DFT results

Calculations on Cu1 Mg1 Rh1 Zn1 (space group Pmmm) with PBEsol yield a lowest optical phonon at the zone centre (negative if imaginary) of 150.0 cm⁻¹, an electron-phonon coupling constant λ of 0.208 and an electrons' mean free path at 300 K of 15.49 nm.

With LDA, we obtain for ordered Ta0.5Nb0.5N (space group P-62m) a formation energy of -1.58 eV per atom.

With r2SCAN, we obtain for Ba3 O8 Ta2 (space group R-3m) a mean electronic relative permittivity of 3.460, a long-wavelength refractive index (mean over directions) of 1.860 and a birefringence (extraordinary less ordinary index) of 0.031.

With PBEsol+U, we obtain for Co3 Cs1 K2 Se6 (space group C2/m) (remark: doubtful) an electron effective mass of 0.36 electron masses.

With TPSS, we obtain for As1 Bi1 Sr3 (space group Pmmn) (remark: doubtful: it includes the strain energy of another functional's geometry) a formation energy of -1.09 eV per atom.

Calculations on SrPt2Al9 (space group P6/mmm) with HSE06 (remark: without LO-TO splitting) yield a highest zone-center phonon of 513 cm⁻¹.

Calculations on As1 Ni2 P1 Rh2 (space group P4mm) with HSE06 yield a computed band gap of 0.00 eV.

Calculations on Al2 Ga1 P3 (space group C222) with PET-OMAD-S (machine-learned potential) yield an elastic Debye temperature of 466.1 K.